First-principles data

| Compound | Symmetry | System | Method | Remark | e²qQ/h (⁹¹Zr) [MHz] |
|---|---|---|---|---|---|
| HfZrO$_4$ | Pc, no. 7 | W dopant on a Hf site (W$_{Hf}$), polar orthorhombic phase, Hf and Zr in alternate (001) planes, charge -2, spin 1, about C1 symmetry, nucleus: Zr with 7 O at 2.06 to 2.33 Å and 1 W at 2.87 Å, 2.87 Å from the atom with the most spin | PBEsol on HSE06 geometries | not checked against measurements; this charge is never the stable one | 27.3 |
| monoclinic ZrO$_2$ | P2$_1$/c, no. 14 | defect pair of a La dopant on a Zr site and an O vacancy (La$_{Zr}$–V$_{O}$), charge 0, spin 1/2, on the O site with 3 Zr at a mean 2.09 Å, about C1 symmetry, nucleus: Zr with 6 O at 2.03 to 2.28 Å, with the most spin | r2SCAN on HSE06 geometries | not checked against measurements; the sign means little, as η is near 1 | 46.0 |